HSE06 predicts that CsTmZnTe3 (Cmcm) has an ε∞ of 5.90, a RI of 2.43, a linear birefringence of 0.384, a sub-bandgap reflectance of 0.174 and an electronic polarizability of 31.0 Å³ per formula unit.

r2SCAN+U and HSE06 predicts that InSnMoO6 (P42nm) has a wavenumber of the highest-lying longitudinal polar phonon of 770 cm-1.

r2SCAN + spin-orbit coupling gives Hg2SnSe4 (I-4) (remark: The undoped crystal's own electrons and holes change the coefficient by 10 μV/K or more up to 10¹⁸ per cm³ at 600 K and up to 10¹⁹ at 900 K, and the second set's often at heavier doping and lower temperature too. Those values, of which some even have their sign reversed, hang on the gap, and on giving electrons and holes the same relaxation time. r2SCAN usually makes a gap too narrow. HSE06 gives these bands a gap of 0.91 eV) an intrinsic Seebeck coefficient along the a axis at room temperature of -615 uV/K, an intrinsic Seebeck coefficient along the a axis at 600 K of -330 uV/K, an intrinsic Seebeck coefficient along the a axis at 900 K of -219 uV/K, an intrinsic Seebeck coefficient along the c axis at room temperature of -660 uV/K, an intrinsic Seebeck coefficient along the c axis at 600 K of -326 uV/K and an intrinsic Seebeck coefficient along the c axis at 900 K of -214 uV/K.

r²SCAN predicts that Ba3(BO3)As (P63/mmc) has a pressure coefficient of the highest-frequency mode of 7.6 cm-1/GPa, a Grüneisen constant of the highest-frequency vibration of 0.29, a minimum mode Grüneisen parameter for frequencies at or above 50 cm-1 of -0.1 and a bulk modulus of elasticity of 46 GPa.

r2SCAN + spin-orbit coupling predicts that holes in MgZnSe2 (Pna21) has a peak thermoelectric power factor per relaxation time at room temperature of 7.1 ×10¹⁰ W/(m K² s), a peak thermoelectric power factor per relaxation time at 600 K of 19 ×10¹⁰ W/(m K² s) and a peak thermoelectric power factor per relaxation time at 900 K of 33 ×10¹⁰ W/(m K² s).

Measurements on K2SeO4 (Pnma) find a refractive index of 1.5352 (at 589 nm, least principal value). r²SCAN predicts that K2SeO4 (Pnma) (remark: has imaginary modes) has an ε∞ of 2.41, an ε0 − ε∞ of 5.19, a RI of 1.55, a linear birefringence of 0.016, a sub-bandgap reflectance of 0.047 and an electronic polarizability of 9.03 Å³ per formula unit.

HSE06 + spin-orbit coupling predicts that negative charge carriers (e⁻) in BaYCuTe2S (Cmcm) has a Seebeck coefficient at room temperature and a carrier concentration of 1e+18 cm⁻³ of -386 uV/K, a Seebeck coefficient at room temperature and a carrier concentration of 1e+19 cm⁻³ of -196 uV/K and a Seebeck coefficient at room temperature and a carrier concentration of 1e+20 cm⁻³ of -61 uV/K.

r2SCAN + spin-orbit coupling predicts that negative charge carriers (e⁻) in Ag2ZnSiO4 (Pc) (remark: The undoped crystal's own electrons and holes change the coefficient by 10 μV/K or more up to 10¹⁸ per cm³ at 900 K, and the second set's often at heavier doping and lower temperature too. Those values hang on the gap, and on giving electrons and holes the same relaxation time. r2SCAN usually makes a gap too narrow. HSE06 gives these bands a gap of 2.18 eV) has a peak thermoelectric power factor per relaxation time at room temperature of 2.4 ×10¹⁰ W/(m K² s), a peak thermoelectric power factor per relaxation time at 600 K of 6.8 ×10¹⁰ W/(m K² s) and a peak thermoelectric power factor per relaxation time at 900 K of 12 ×10¹⁰ W/(m K² s).

r2SCAN and HSE06 predicts that Sr4GaRuO8 (Cmmm) has an ε∞ of 4.39, an ε0 − ε∞ of 15.5, a RI of 2.10, a linear birefringence of 0.072, a sub-bandgap reflectance of 0.125 and an electronic polarizability of 24.1 Å³ per formula unit.

HSE06 + spin-orbit coupling gives ordered Bi2Se1.5S1.5 (Pmc21) an undoped electrical conductivity over relaxation time along the a axis at 600 K of 0.00014 ×10¹⁸ per Ω m s, an undoped electrical conductivity over relaxation time along the a axis at 900 K of 0.0099 ×10¹⁸ per Ω m s, an undoped electrical conductivity over relaxation time along the b axis at 600 K of 9.9e-05 ×10¹⁸ per Ω m s, an undoped electrical conductivity over relaxation time along the b axis at 900 K of 0.0058 ×10¹⁸ per Ω m s, a conductivity-to-relaxation-time ratio (undoped, c direction, 600 K) of 0.00011 ×10¹⁸ per Ω m s and a conductivity-to-relaxation-time ratio (undoped, c direction, 900 K) of 0.0064 ×10¹⁸ per Ω m s.

r2SCAN + spin-orbit coupling predicts that ordered Ba1.5Ca0.5Ge (Ibam) (remark: The undoped crystal's own electrons and holes change the coefficient by 10 μV/K or more up to 10¹⁸ per cm³ at 300 K, up to 10¹⁹ at 600 K and up to 10²⁰ at 900 K, and the second set's often at heavier doping and lower temperature too. Those values, of which some even have their sign reversed, hang on the gap, and on giving electrons and holes the same relaxation time. r2SCAN usually makes a gap too narrow. HSE06 gives these bands a gap of 0.33 eV) has a conductivity-to-relaxation-time ratio (undoped, c direction, 300 K) of 0.065 ×10¹⁸ per Ω m s, a conductivity-to-relaxation-time ratio (undoped, c direction, 600 K) of 0.75 ×10¹⁸ per Ω m s and a conductivity-to-relaxation-time ratio (undoped, c direction, 900 K) of 2.2 ×10¹⁸ per Ω m s.

r2SCAN + spin-orbit coupling gives SrNbO2N (Ima2) (remark: The undoped crystal's own electrons and holes change the coefficient by 10 μV/K or more up to 10¹⁹ per cm³ at 900 K, and the second set's often at heavier doping and lower temperature too. Those values hang on the gap, and on giving electrons and holes the same relaxation time. r2SCAN usually makes a gap too narrow. HSE06 gives these bands a gap of 1.37 eV) an intrinsic S at 600 K of -178 uV/K and an intrinsic S at 900 K of -131 uV/K.